| Formula | Symmetry | Case | Method | Result | measured |
|---|---|---|---|---|---|
| Al<sub>17</sub>O<sub>21</sub>N<sub>3</sub> | P1 | - | HSE06 | theoretical E<sub>g</sub>^dir 5.89 eV | - |
| Zr2Mn12GaSn11 | P-6m2 | - | r2SCAN | cell volume per atom 18.6 A^3/atom | - |
| Mn3Se2S4 | P3m1 | - | r2SCAN | enthalpy of formation -0.74 eV atom⁻¹ | - |
| ZnRhHf | Pnma | - | r2SCAN | cell volume per atom 16.4 A^3/atom | - |
| ZrIrBi | F-43m | - | r2SCAN | ΔE (PbFCl-type phase − this phase) 246 meV per atom | - |
| Bi<sub>3</sub>SbS<sub>6</sub> | P2<sub>1</sub>/m | - | r2SCAN+rVV10 | shear modulus 19 GPa; elastic modulus (E) 48 GPa | - |
| BaYCuTe3 | Cmcm | - | HSE06 | theoretical electronic band gap 1.18 eV | - |
| SnPb<sub>3</sub>Te<sub>4</sub> | Pm-3m | - | r2SCAN+rVV10 | shear modulus 28.4 GPa; elastic modulus (E) 70 GPa | - |
| V<sub>2</sub>TiC<sub>3</sub> | C2/m | - | r2SCAN | net magnetization 0.00 μ_B/atom | - |
| BaGe<sub>2</sub> | Pnma | - | G0W0 from HSE06 | lowest direct QP gap from one-shot GW starting from HSE06 1.31 eV; difference between the lowest direct and fundamental band gaps (E<sub>dir</sub> − E<sub>g</sub>) from G₀W₀ on top of HSE06 0.13 eV | band gap 1.0 eV (orthorhombic) |
| CrHfSi | Pnma | - | r2SCAN | shear modulus 97 GPa; elastic modulus (E) 235 GPa | - |
| K6MnTe4 | P63mc | - | r2SCAN | crystallographic density D<sub>x</sub> 3.03 g/cm³; energy relative to competing phases -10 meV per atom; cohesive energy 2.76 eV atom⁻¹ | - |
| Al<sub>3</sub>Mn<sub>4</sub> | I4/mmm | NSP calculation | r2SCAN | crystallographic density D<sub>x</sub> 6.07 g/cm³; cohesive energy 3.35 eV atom⁻¹; electronic density of states at the Fermi level N(E<sub>F</sub>) 0.917 per eV per atom | - |
| V<sub>2</sub>Ba<sub>2</sub>O<sub>7</sub> | P-1 | - | r2SCAN+U | crystallographic density D<sub>x</sub> 4.50 g/cm³; energy relative to competing phases -19 meV per atom | - |
| Ca7Ge3N2 | Cmmm | - | r2SCAN | enthalpy of formation -0.86 eV atom⁻¹ | - |
| SrMg2Sb2 | P-3m1 | - | r2SCAN | net magnetization 0.00 μ_B/atom | - |